H-terminated Ge(110) (one H per surface Ge atom), etch step (*Ge)(*GeH)2Ge• + XeF2(g) → (*Ge)(*GeH)2GeF + XeF(g) (the dangling bond taking F from XeF2), 1.36 nm² cell by r2SCAN+rVV10 → vibrational zero-point correction to ΔE_ads of the unreacted molecule 0 eV
InN(0001)-2×2, N adatom structure, H-covered, reaction AlCl3(g) + H* → AlCl2* + HCl(g) (exchange with a surface group; the molecule's Cl atom bonds to the surface group's H atom, and the rest of the molecule stays on the surface) at a surface N adatom, 1.30 nm² cell by r2SCAN+rVV10 → zero-point vibrational contribution to ΔE_ads in the pre-reaction state 0.02 eV, ZPE(separated products) − ZPE(separated reactants) -0.12 eV
fluorinated α-Al2O3(0001), with 10.2 F per nm², ligand transfer F* + Sn(acac)2 → acac* + SnF(acac), which hands acac to a top Al atom (originally bonded to 2 O and 2 F), 1.37 nm² cell by r2SCAN+rVV10 (remark: the starting site has a lower form) → change in zero-point energy on adsorption, before reaction 0 eV, ZPVE correction to ΔE_rxn (separated products relative to separated reactants) 0.00 eV
Si(100) 2×1 with both atoms of every dimer bearing one Br, etch step (*Si)2(*SiBr)SiBr + H(g) → (*Si)(*SiBr)SiHBr + *Si• (H• breaking the Si-Si back bond), 1.18 nm² cell by r2SCAN+rVV10 → change in zero-point energy on adsorption, before reaction 0.03 eV, ΔE_ZPE for the reaction, from isolated reactants to product 0.20 eV
AlSb (110) surface, otherwise clean, reaction H2(g) + Cl* → H* + HCl(g) (exchange with a surface group; the molecule's H atom bonds to the surface group's Cl atom, and the rest of the molecule stays on the surface) at a surface Al atom, a neighbouring Sb bears H, 1.61 nm² cell by r2SCAN+rVV10 (remark: that state lies past the path's highest saddle) → zero-point vibrational contribution to ΔE_ads in the pre-reaction state 0.06 eV
GaN(0001), with three Cl for every four top Ga atoms, ligand transfer Cl* + Al(CH3)3 → CH3* + AlCl(CH3)2, which hands CH3 to a top Ga atom (originally bonded to 3 N and 2 Cl), 1.05 nm² cell by r2SCAN+rVV10 (remark: the polar slab has an unscreened field) → change in zero-point energy on adsorption, before reaction 0.1 eV
MgCl2(10-14), ligand transfer Cl* + Zn(CH3)2 → CH3* + ZnCl(CH3), which hands CH3 to a top Mg atom (originally bonded to 5 Cl), 1.56 nm² cell by r2SCAN+rVV10 → change in zero-point energy on adsorption, before reaction 0.05 eV, ZPVE correction to ΔE_rxn (separated products relative to separated reactants) -0.01 eV